Computed values

HSE06 predicts that Cu₂AgZn₃ in P4/mmm (remark: doubtful: it relaxed to a cell whose proportions differ from the given one's by over 8%) has a calculated band-gap energy of 0.00 eV.
PBEsol gives Fe₃SnGe₂ in P6/mmm (-1% strain applied along the [112̄0] axis) a DOS within ~0.2 eV of EF of 1.046 states/eV per atom, a spin polarization ratio near the Fermi energy of -65.51 %, a maximum site-projected spin moment of 1.258 Bohr magnetons, an energy relative to the unstrained structure of 0.829 meV/atom and a uniaxial stress (tension positive) of -1.851 GPa.
r2SCAN+D4 gives Cu₃AsSe₄ in I4̄2m a DOS within ~0.4 eV of EF of 0.341 states/eV per atom.
LDA gives SnTiCu in P6₃mc a DOS within ~0.2 eV of EF of 0.588 states/eV per atom.
HSE06 gives NiV₂ in Fmmm (under biaxial strain of +1% in the (010) plane) a frequency of the lowest Γ-point optical mode (negative values denote imaginary frequencies) of 124.9 cm-1.
HSE06 predicts that Al₃W₂ in P4/m has a volume per atom of 15.1 Å3/atom.
PBE0-1/3 gives Cd3ZnS4 in P-43m a calculated band-gap energy of 3.58 eV.
r2SCAN predicts that Ag2Pb2S3 in C2/m has a frequency of the lowest Γ-point optical mode (negative values denote imaginary frequencies) of -64.41 cm-1.
PBEsol predicts that Cr2Mn in Cmcm (-1.6% biaxial strain in the (010) plane) has a volume per atom of 10.7 Å3/atom.
evGW@r2SCAN predicts that fluorite CdF2 in Fm-3m (-2.25% uniaxial strain along [111], other dimensions held) has a calculated band-gap energy of 7.01 eV. As measured, unstrained CdF2 (cubic fluorite, Fm-3m) has a band gap of 8.0 eV.
r2SCAN predicts that PbFCl-type ZrOS has a lattice constant a of 3.601 Å, a c-axis length of 6.375 Å, a ρ of 5.595 g/cm³ and an avg. NN distance rNN of 2.381 Å. Measurements on ZrOS (phase not stated) find a density of 4.87 g/cm³.
PBEsol predicts that InSc₃Sr₂O₈ in Cm (under biaxial strain of +0.75% in the (100) plane) has a frequency of the lowest Γ-point optical mode (negative values denote imaginary frequencies) of 79.49 cm-1.
PET-OMat-S (machine-learned potential) gives Al₈Pt₃Ni in Pm3̄m a heat of formation of -0.78 eV per atom.
BLYP predicts that ordered In₀.₇₅Al₀.₂₅P₀.₂₅As₀.₇₅ in R3m (-1.5% strain applied along the [11̄00] axis) has a calculated minimum direct band gap of 0.165 eV.
PBEsol gives ordered LaMg₀.₅Cd₀.₅ in P4/mmm a DOS within ~0.2 eV of EF of 1.096 states/eV per atom, an average band velocity magnitude at EF of 2.920 10⁵ m/s, a polycrystalline shear modulus in the Voigt-Reuss-Hill approximation of 19.34 GPa, an E_Hill of 50.39 GPa, an elastic constant C11 of 52.83 GPa and an elastic constant C12 of 38.96 GPa.
r2SCAN predicts that GaRbH₄ in F4̄3m (remark: without LO-TO splitting) has a maximum zone-center phonon frequency (no LO-TO splitting) of 1868 cm-1.